crystal & space group & case & functional & result \\
\hline
Ba$_4$TeSI$_2$ & P-1, #2 & - & MACE-MPA-0 (machine-learned potential) & G$_{Hill}$ 12.95 GPa; Young's modulus (Voigt–Reuss–Hill average) 33.69 GPa; maximum phonon frequency at Γ (simulation cell) 149.5 cm^-1; E − E(P2/m ordering) 31.66 meV/atom; Poisson's ratio (Hill) 0.301; v$_L$ (polycrystal) 3.039 km/s \\
CdCa$_2$O$_3$ & P-3m1, #164 & - & LDA & G$_{Hill}$ 76.69 GPa; Young's modulus (Voigt–Reuss–Hill average) 195.9 GPa; elastic stiffness c11 255.6 GPa; elastic stiffness c12 96.29 GPa; elastic stiffness c13 96.45 GPa \\
Bi$_2$InCu$_2$ & P2$_1$/m, #11 & - & PET-OMat-S (machine-learned potential) & G$_{Hill}$ 11.14 GPa; Young's modulus (Voigt–Reuss–Hill average) 31.27 GPa; Poisson's ratio (Hill) 0.404; v$_L$ (polycrystal) 2.720 km/s; shear sound speed (polycrystalline) 1.091 km/s; Debye temperature Θ$_D$ from the average sound velocity 128.6 K \\
PtNi3S6 & R-3 & R-3 order with 50% unlike pairs & PET-OMat-S (machine-learned potential) & G$_{Hill}$ 41.07 GPa; Young's modulus (Voigt–Reuss–Hill average) 110.3 GPa; maximum phonon frequency at Γ (simulation cell) 361.2 cm^-1; E − E(R3 ordering) -0.460 meV/atom; Poisson's ratio (Hill) 0.343; v$_L$ (polycrystal) 5.366 km/s \\